Computed values

According to r2SCAN+D3(BJ), trigonal AlInWO6 (space group P312) (+1% biaxial strain in the (10-10) plane) has a mean electronic relative permittivity of 5.275 and a long-wavelength refractive index (mean over directions) of 2.297.
At the PBEsol level, CsRbK2Cd4As4 (space group C2/m) (+2.4% uniaxial strain along [001]) shows an energy relative to the unstrained cell of 2.677 meV/atom and a uniaxial stress, positive in tension of 1.356 GPa.
According to r2SCAN, Cu2HgSnTe4 (space group I-42m) (remark: without LO-TO splitting) has a highest zone-center phonon frequency of 187 cm-1.
According to HSE06, tetragonal K2SeI4 (space group I4/mmm) (+3.38% shear strain between [001] and [110]) has a calculated band gap of 2.17 eV.
According to HSE06, rhombohedral B4P2AsSb (space group R3m) has a calculated band gap of 0.89 eV.
According to PBEsol, tetragonal WRu2Ni (space group P4/mmm) (+2% uniaxial strain along [001], other dimensions held) (remark: without LO-TO splitting) has a highest zone-center phonon frequency of 223 cm-1.
At the r2SCAN level, orthorhombic cesium lead bromide (space group Cmcm) (+1.2% biaxial strain in the (010) plane) shows a longest distance from Br to its first shell of neighbours of 3.068 Å and a strain normal to the (010) plane of -2.102 %.
At the HSE06 level, orthorhombic BaMg (space group Cmcm) (remark: doubtful: it relaxed to a cell whose proportions differ from the given one's by over 8%) shows a density of states within about 0.2 eV of the Fermi level of 0.826 states/eV per atom and a mean Fermi velocity of 2.921 10⁵ m/s.